First-principles data

We ran PBEsol on the (11-20) surface of CuZn in R-3m (6.6 Å film) and found that its γ_surf is 1.6 J/m2.